Calculated properties

At the GGA-PBEsol level, Ga substituting for Ti in Ag2CdTiO4 (P-3m1) (1 in 4) shows a lattice constant a of 3.121 Å, a lattice constant c of 12.70 Å, a mean distance from the doped site to its 6 nearest neighbours of 2.041 Å and a change in volume per atom of -0.155 %.
At the HSE06@PBE level, Sb on the Ge site in GeSiN2O (No. 1) (1/7 substitution) (remark: doubtful) shows a calculated widest gap near the Fermi level of 1.789 eV.
According to GGA-PBE, the GeSe2(010) surface (No. 43) (16.1 Å thick film) has a surface energy of 0.18 J/m².
According to GGA-PBEsol, SiGe3O8 (P2) has a formation energy of -2.00 eV per atom.
According to HSE, the (10-10) surface of GeS2 (P3221) (11.5 Å film) has a calculated smallest direct gap of 3.062 eV.
According to GGA-PBEsol, the L10 PdNi(110) surface (No. 123) (9.4 Å thick film) has a density of states within about 0.2 eV of the Fermi level of 1.672 states/eV per atom, a spin polarisation near the Fermi level of -68.72 % and a largest spin moment on one atom of 0.879 μB.
At the GGA-PBEsol level, the ordered W0.5Mo0.5Si2(100) surface (No. 12) (8.1 Å thick film) shows a work function of 4.61 eV.
At the PW91 level, a (001)-oriented film of Co (approximately 12 Å thick) shows a calculated band gap of 0.00 eV.
According to r²SCAN, the alpha-MgH2(001) surface (No. 136) (4.5 Å thick film) has a distance between the film's outermost nuclei of 3.170 Å and a shortest distance between two atoms of 1.822 Å.
At the PET-OMat-S (machine-learned potential) level, the FeB4(010) surface (No. 58) (7.9 Å thick film) shows a surface energy of 3.80 J/m².
According to rev-vdW-DF2, Ge4S2SeTe (No. 6) has a lattice constant a of 4.277 Å, a lattice constant b of 3.912 Å, a lattice constant c of 11.39 Å, a density of 4.957 g/cm³, a mean distance to the nearest neighbour of 2.533 Å and a β of the conventional cell of 99.62 °.
According to r²SCAN, WSeTe (No. 186) has a calculated smallest direct gap of 1.498 eV.
According to GGA-PBEsol, the Si3CSn2(010) surface (No. 44) (5.9 Å thick film) has a mean distance to the nearest neighbour of 2.204 Å, a distance between the film's outermost nuclei of 4.058 Å and a shortest distance between two atoms of 1.998 Å.
According to r2SCAN+rVV10, the zinc blende AlAs(110) surface (8.1 Å thick film) (remark: doubtful: it includes the strain energy of another functional's geometry) has a surface energy of 0.96 J/m².
At the GGA-PBEsol level, P substituting for C in TiNbC2 (R-3m) (1 in 14) shows a substitution energy of 1.13 eV.
According to r2SCAN+D3(BJ), the SnSi4CGe4(100) surface (No. 44) (5.7 Å thick film) has a work function of 4.68 eV.